[r2SCAN ΔSCF] a-InGaZnO4, hydroxyl's O at interstitial H (charge +1) (remark: a learned potential made the glass; without the cell's charged background, about 0.2 eV higher per unit of positive charge; some sites aren't minima in HSE06; some sites include a lasting rearrangement of the glass): average O 1s binding energy of the 4 sites bonded to 2 In and 1 Zn minus the average for O in the defect-free film = 1.35 eV, mean O 1s core-level binding-energy shift over the 3 sites bonded to 3 In (relative to the O mean in the defect-free film) = 1.58 eV, average O 1s binding energy of the 8 sites bonded to 1 In and 1 Ga minus the average for O in the defect-free film = 1.21 eV, O 1s core-level shift (CLS) averaged over the 8 sites with 1 In, 1 Ga and 1 Zn as bonded neighbours, referenced to the mean O binding energy in the defect-free film = 1.59 eV, average O 1s binding energy of the 4 sites bonded to 1 In and 1 Zn minus the average for O in the defect-free film = 1.04 eV, average O 1s binding energy of the 11 sites bonded to 1 In and 2 Zn minus the average for O in the defect-free film = 1.35 eV
[r2SCAN ΔSCF on r2SCAN+rVV10 geometries] dried amorphous SiO2, with strained, exposed Si and 1.4 free OH per nm², Hf atom (bonded to 4 O, and to O of the surface) of intact adsorbed Hf(OMe)4, coverage 0.69 per nm² (remark: not checked against measurements; one small patch, and a learned potential made the glass; the surface is metastable, as it has a lower form; at best metastable, as a reacted form is lower; less sure for a transition metal in a compound): core-level Hf 4f7/2 binding-energy shift (relative to Hf bonded to 4 O in gaseous Hf(OMe)4) = 1.51 eV, initial-state part of the Hf 4f7/2 shift (relative to Hf bonded to 4 O in gaseous Hf(OMe)4) = 2.22 eV, final-state (screening) part of the Hf 4f7/2 shift (relative to Hf bonded to 4 O in gaseous Hf(OMe)4) = -0.71 eV
[r2SCAN ΔSCF on r2SCAN+rVV10 geometries] TiN(111) with a complete O monolayer at the would-be N positions and 1/3 ML of H bound to O, Hf atom (bonded to 4 Cl, and to O of the surface) of intact adsorbed HfCl4, coverage 1.08 per nm² (remark: its lab check passed, but had no case like this; an idealized termination; its calibration, in a metal, may not carry over; less sure for a transition metal in a compound): hafnium 4f7/2 electron binding energy below the Fermi level after calibration against a single experimental peak = 16.91 eV
[r2SCAN ΔSCF on r2SCAN+rVV10 geometries] bare CoSi2(111), ending in a Si-Co-Si trilayer, surface Si atom (bonded to 3 Co and 3 Si, and to O of the adsorbate; 0.1 Å below the adsorbate-free surface's top heavy atom) beside intact adsorbed H2O, coverage 0.91 per nm² (remark: its lab check passed, but had no case like this): silicon 2p3/2 electron binding energy below the Fermi level after calibration against a single experimental peak = 99.56 eV, ΔBE(Si 2p3/2) vs. the substrate peak = 0.17 eV, initial-state contribution to the Si 2p3/2 core-level shift relative to the substrate peak = 0.28 eV, Si 2p3/2 XPS shift due to final-state effects, measured from the substrate's own peak = -0.11 eV